{"formula": "SbGa₃P₄", "sg": "I4̄2m, no. 121", "xc": "PBEsol", "density of states N(E) averaged over approximately EF ± 0.2 eV [states/eV per atom]": 0.298}